First-principles data

[r2SCAN meta-GGA] In₂Al₃P₃As₂ in R3m, on the lattice of In2Ga3P3As2: mean nearest-neighbour distance = 2.431 Å, average of the 4 shortest interatomic distances from the Al site = 2.433 Å
[MS-PBEl] Cu₅AgSi in P4/mmm: ΔE_f = 0.09 eV per atom
[HSE06 hybrid DFT] Cs₄BeAs₂ in R-3m: computed energy band gap = 1.50 eV
[MACE-MPA-0 (machine-learned potential)] Ba₂In₂O₅ (barium indate) in Ima2: ΔE_f = -2.19 eV per atom
[PET-OMat-S (machine-learned potential)] TiSi₃C₄ in P3m1, +1.6% uniaxial strain along [1-100]: V/N = 11.3 Å3/atom
[DFT (PBEsol)] YFe₂Zn in R3m: computed energy band gap = 0.00 eV
[r²SCAN+D3(BJ)] HfZrTiTe₆ in P312: density of states within about 0.2 eV of the Fermi energy = 0.319 states/eV per atom
[r²SCAN+D3(BJ)] Hf₂TiSe₃Te₃ in P3m1, +1.5% uniaxial strain along [11-20]: density of states within about 0.2 eV of the Fermi energy = 0.210 states/eV per atom, elastic strain energy = 1.594 meV per atom, stress along the uniaxial loading direction (positive for tension) = 1.299 GPa
[SevenNet-l3i5 (machine-learned potential)] Mo₃Au₂ in I4/mmm: single-crystal elastic constant C44 = 66.14 GPa, ν_VRH = 0.409
[N12] Rb₄OCl₂ in I4/mmm (remark: without LO-TO splitting): highest Γ-point phonon frequency = 273 1/cm
[DFT (PBEsol)] Zr₁₀AgAu in C2/m: average of the 14 shortest interatomic distances from the Zr site = 3.219 Å
[PET-OMat-S (machine-learned potential)] SrHfAs2O8 in P-3m1: V/N = 15.7 Å3/atom
[DFT (PBEsol)] RbScS₂ in R-3m (remark: without LO-TO splitting): highest Γ-point phonon frequency = 326 1/cm
[r2SCAN meta-GGA] Ti2Ir2BiSb in P-4m2, on the lattice of Hf2Ir2BiSb: frequency of the lowest Γ-point optical mode (negative values denote imaginary frequencies) = 64.94 1/cm
[AM05] Cs₂CaCd₂S₄ in C2/m, +2.4% uniaxial strain along [100]: elastic strain energy = 1.608 meV per atom, stress along the uniaxial loading direction (positive for tension) = 0.821 GPa
[r2SCAN meta-GGA] Pt2Ni2GeSi in P4mm: density of states within about 0.4 eV of the Fermi energy = 0.180 states/eV per atom